Crystal	Space group	System	Theory	Result
BaSrMnZn2As2O2	I4mm	-	HSE06	net magnetization 0.5 μ_B/atom
ordered Zn0.2Cd0.8S0.8Se0.2	P1	ε_[010] = -1.5%, uniaxial	Stillinger-Weber (force field)	average volume per atom 24 Å^3/atom